Calculated properties

- wurtzite zinc(II) oxide, In dopant on a Zn site neighboring a Zn vacancy defect, net spin 1 μB at charge 0 and 0 μB at charge -1: HSE06 + one-dimensional multiphonon theory (remark: from an extrapolated curve; near or past the s-wave limit, so it only shows fast capture; depends on where the coupling is taken; such values missed their lab check badly, and real capture can be far faster) direct nonradiative multiphonon hole capture cross section at T = 300 K, initial charge state -1 2.4e-13 cm², direct nonradiative multiphonon hole capture cross section at T = 150 K, initial charge state -1 4.1e-13 cm², direct nonradiative multiphonon hole capture cross section at T = 450 K, initial charge state -1 2e-13 cm², direct multiphonon hole capture coefficient at 300 K for the defect in charge state -1 2.2e-06 cm³/s, thermal activation energy of σ<sub>p</sub> near 300 K, hole capture by the defect in charge state -1 -0.02 eV
- gaseous Y(NMe2)2(OH), name: bis(dimethylamido)(hydroxo)yttrium: r2SCAN-D4//ωB97X-D3(BJ) (remark: not checked against measurements) vertical ionization energy 6.81 eV, first adiabatic ionization energy 6.62 eV, E(neutral) − E(anion) with both at the neutral equilibrium geometry 0.28 eV, adiabatic electron affinity (AEA) 0.51 eV, first VDE of the corresponding monoanion 0.65 eV
- a-InGaZnO<sub>4</sub> (low density, 5.53 g/cc), O atom (of a hydroxyl; neighbours Zn at 2.05 Å (which has 4 O), In at 2.12 Å (5 O); H at 0.967 Å; 0.97 Å from the defect) at interstitial H (charge +1; as a hydroxyl; nearest metals In at 2.5 Å, Zn at 2.6 Å, Zn at 2.8 Å, Ga at 2.9 Å and Zn at 3.2 Å): r2SCAN with a full core hole (remark: such values missed their lab check; a learned potential made the glass) defect-induced shift of the same atom's O K-edge onset 2.15 eV, O K-edge absorption centroid shift relative to the same atom without the defect 0.74 eV
- the aqueous cleavage of the Si-N bond of SiF3-NHSi(NH2)3 (a cluster model of silicon nitride) by water (helped by H3PO4), 3 further explicit waters, etchant at 1 mol/L, an alternative to the lowest path found, associative path: ωB97M-V/C-PCM//B3LYP-D4 (remark: this method missed its lab check; ωB97M-V's Si-N barriers are far below those from measured etch rates) Gibbs energy of activation at 25 °C taken as the largest increase from the reactants or any preceding minimum 28.0 kJ mol⁻¹
- Cl–Ge(100)(2×1) with one Ge–Cl bond per dimer atom, N atom (in C8H24HfN4; bonded to 2 C and Hf; one of 3 alike) of reacted Hf(NMe2)4 (turned into C8H24ClHfN4 (with Cl from the slab, on Ge)), coverage 0.78 per nm²: r2SCAN ΔSCF on r2SCAN+rVV10 geometries (remark: its lab check passed, but had no case like this; other products may be lower) N 1s binding energy (referenced to the vacuum level of the adsorbate-free surface, calibrated to one measured line) 402.74 eV
- ZrSSe/GaSe (top/bottom) heterobilayer, AbbA CbA, ZrSSe layer sequence S-Zr-Se from below, sites lettered from the bottom, anions in capitals, strained to a common lattice: HSE06-D3(BJ) on r2SCAN+rVV10 geometries (remark: not checked against measurements) potential step (top vacuum minus bottom vacuum) -65.5 mV
- ZB gallium(III) arsenide, S dopant on an As site neighboring a Ga vacancy defect, net spin 2 μB at charge 0 and 1 μB at charge -1: HISS (remark: the spin is unsure; such values missed their lab check) luminescence band width at 0 K for capture of a hole by the defect with charge -1 0.10 eV
- Si<sub>0.5</sub>Ge<sub>0.5</sub>(100)-(2×1) slab with every dimer atom bonded to a single F, etch step F(g) → F (on its neighbour Si), with none of the surface's bonds parted, though Ge-Si is stretched to 3.0 Å (the first reaction of F• near the Si-Si back bond of (*GeF)(*Si)2SiF), near the site: one Si atom starts bonded to Si at 2.35, Ge at 2.39, Ge at 2.40, Ge at 2.40 Å, 1.22 nm² cell: rev-vdW-DF2//r2SCAN+rVV10 (remark: not checked against measurements; its electronic state is in doubt; one random arrangement of the alloy) E(product) − E(separated reactants) -3.97 eV
- hydroxylated α-cristobalite SiO<sub>2</sub>(101) (single silanols, 4.9 OH/nm²), band of the bend of OH bonded to Hf and Si (mixed with the Si-O stretch of O bonded to Hf and Si; one mode per cell) at the reacting site after the step O-HfCl2(OH)* + H2O → O-HfCl(OH)2* + HCl (earlier: HfCl4 binds at O-H and loses Cl as HCl, then H2O replaces the grafted group's Cl with OH, releasing HCl), 1.6 nm² cell: rev-vdW-DF2 (remark: such values missed their lab check in r2SCAN+rVV10; the product may have lower forms) harmonic vibrational frequency 1017 cm-1
- borophosphosilicate glass with three B and two P to 14 Si (modelled as Si28B6P4O75), reaction Si-O + H2S → Si-SH + H-O of one molecule with one Si-O bond, at one 1.62 Å bond picked as typical, with the attacked Si bonded to 4 O, and the leaving O to 2 Si at an angle of 143° to the bond: r2SCAN+rVV10 (remark: barely checked against measurements; the glass is a bond-switching model; probably about 0.2 eV too low, to judge by coupled cluster on molecules) transition-state energy relative to the gas-phase molecule and pristine glass 2.10 eV, reaction barrier measured from the molecule's most stable state beside the bond 1.73 eV
- transition state of the gas-phase ligand exchange MoO2(acac)2 + BH3 → MoH(O)2(acac) + BH2OC(CH3)(CHC(CH3)(O)), singlet path, step 1 of 2; acac: acetylacetonate: ωB97X-V r_Mo–O (bond cleaved in the reaction) 2.16 Å, Mo-O Mayer bond order (bond broken by the reaction) 0.57, r_B–H (bond cleaved in the reaction) 1.23 Å, B-H Mayer bond order (bond broken by the reaction) 0.79, molybdenum–hydrogen distance for the bond that the reaction forms 2.24 Å, Mo-H Mayer bond order (bond formed by the reaction) 0.22
- GaAl7N8 (space group Cm), Ca on Ga's site, an ordered alloy, in the growth that favours it most, with chemical potentials relative to the elements of -1.25 eV for Ca and -0.27 eV for Ga: r2SCAN with HSE06 band edges (remark: not converged with the cell's size; not checked against measurements) defect formation energy of the -1 charge state for E<sub>F</sub> at the valence band edge 4.98 eV, defect formation energy E^f for a mid-gap Fermi level 2.36 eV
- rhombohedral LAO, H in an interstitial position neighboring H in an interstitial position, charge +2, Ci symmetry, local vibrational mode: the 2nd highest of 5, shared by the defect's H and H: r2SCAN change in harmonic vibrational wavenumber upon substituting deuterium for both hydrogen atoms in the defect -925.1 cm-1, harmonic H/D frequency ratio with both H atoms of the defect replaced by D 1.374
- hexagonal AlSc<sub>2</sub> (space group P6<sub>3</sub>/mmc), random substitution of aluminum by scandium, 5.9 per 100 lattice sites, or 18% of the Al sites: PBEsol typical spacing from one aluminum atom to the closest other aluminum atom 4.04 Å, typical separation of Al from its nearest Sc neighbour 2.82 Å, typical spacing from one scandium atom to the closest other scandium atom 3.05 Å
- gaseous Rh(CO)(NH3), name: ammine(carbonyl)rhodium: binary-encounter-Bethe (BEB) theory on G0W0 levels//ωB97X-D3(BJ) (remark: not checked against measurements) maximum total EI cross section 14.5 Å², incident electron energy at maximum ionization cross section 76 eV
- monoclinic zirconium dioxide (space group P2<sub>1</sub>/c), La dopant on a Zr site neighboring a Ta dopant on a Zr site, charge +1, spin 1/2, about C1 symmetry, nucleus: Zr with 7 O at 2.01 to 2.38 Å, 2.22 Å from the atom with the most spin: HSE06 (remark: not checked against measurements; a lower, rearranged state exists) ⁹¹Zr nuclear quadrupole coupling constant (NQCC) 28.8 MHz, electric field gradient asymmetry parameter 0.75
- NbAl3 (space group I4/mmm), Mg on Nb's site: PBEsol on r2SCAN geometries (remark: not checked against measurements) solution energy of Mg relative to bulk Mg and bulk Nb 2.61 eV
- amorphous In-Ga-Zn oxide (In:Ga:Zn = 1:3:6), Ga atom (bonded to 4 O; 3.92 Å from the defect) at an O vacancy (charge 0; the missing O was bonded to 4 Zn; nearest metals Zn at 1.6 Å, Zn at 1.8 Å, Zn at 1.8 Å, Zn at 2.9 Å and Zn at 3.1 Å): HSE06 on r2SCAN geometries (remark: such values missed their lab check; a learned potential made the glass; the sign means little, as η is near 1) ⁷¹Ga quadrupole coupling constant (C_Q) -9.9 MHz
- non-crystalline ZrO<sub>2</sub> layer over a non-crystalline Al<sub>2</sub>O<sub>3</sub> underlayer, O atom (bonded to 3 Zr at 2.04 to 2.30 Å; 1.7 Å from the defect's centre; 5.6 Å into the amorphous ZrO2 from the interface) at an O vacancy (charge +2; 5.6 Å into the amorphous ZrO2 from the interface) in a stack: r2SCAN ΔSCF on HSE06 geometries (remark: atoms' shifts narrowly missed their lab check; one small model of the interface; includes a wider rearrangement of the stack) O 1s binding energy shift relative to the average inside the defect-free amorphous ZrO<sub>2</sub> 0.26 eV
- c-silicon, Cl at a substitutional site, charge 0, spin 1/2, about C1 symmetry, nucleus: Si with 4 Si at 2.35 to 2.36 Å, 3.65 Å from the atom with the most spin: HSE06 (remark: may be spin-contaminated; the isotropic part lacks core polarization) isotropic ²⁹Si hyperfine parameter A<sub>iso</sub> -33.3 MHz, A<sub>dip</sub>(²⁹Si) (A∥ = A<sub>iso</sub> + 2A_dip) -2.76 MHz
- uncoated rutile-phase SnO<sub>2</sub>(110), ordered monolayer of the phosphonic acid C11H25O3P (R-PO(OH)2 → RPO3H* + H*, R = undecyl, H* on a surface anion): rev-vdW-DF2 (remark: not checked against measurements; sensitive to the slab's thickness; a small difference, which magnifies errors; at one density or more, a proton has passed between the heads, so the equation gives their average form; at one density or more, protons moved, so the layer isn't quite the equation's product) differential reaction energy per molecule from 2.33 to 3.11 molecules/nm² (negative = favorable) -3.0 eV
- NbCl<sub>5</sub>(ads) → NbCl<sub>4</sub>(ads) + Cl(ads) on NbSi<sub>2</sub>(10-12) (Si termination, Si precoverage 13.7 nm⁻²), 1.53 nm² cell: harmonic transition-state theory on RPBE//rev-vdW-DF2 (remark: a ligand has nearly left the adsorbed molecule; the layer has a lower arrangement that the search missed; the surface itself rearranges; may be too fast, as any rise to the separated fragments isn't counted) lg(k<sub>fwd</sub>/s⁻¹) at 200 °C 11.2, lg(k<sub>fwd</sub>/s⁻¹) at 300 °C 11.4, lg(k<sub>fwd</sub>/s⁻¹) at 400 °C 11.6
- initially bare TiN(100), then modified (added H: 8.4 per nm²), recoil ejection of TiH from the surface, kick along the outward normal to the group TiH as a whole, which has 4 Ti-N and 1 Ti-H bonds to the surface and whose Ti lies 2.78 Å below the highest atom, 0.71 nm² cell at 0 K, one trajectory after a recoil of 8.8 eV: r2SCAN molecular dynamics kinetic energy of TiH along the surface normal at t = 8.8 fs 7.91 eV, kinetic energy of TiH along the surface normal at t = 19.1 fs 6.14 eV, kinetic energy of TiH along the surface normal at t = 29.49 fs 4.40 eV, kinetic energy of TiH along the surface normal at t = 42.99 fs 2.70 eV, kinetic energy of TiH along the surface normal at t = 60.99 fs 1.62 eV, kinetic energy of TiH along the surface normal at t = 81.99 fs 1.08 eV
- surface-chlorinated monoclinic HfO<sub>2</sub>(-111) (Cl coverage: 9.2 atoms/nm²), ligand transfer Cl* + Hhfac → hfac* + HCl, which hands hfac to a top Hf atom (originally bonded to 4 O and 3 Cl), 1.31 nm² cell: HSE06-D3(BJ)//r2SCAN+rVV10 (remark: r2SCAN+rVV10 missed its lab check on barriers; a far lower form of the product probably exists; a lower path may exist; includes the strain of a crowded layer; the saddle may be that of another motion) reverse barrier from the adsorbed products 0.69 eV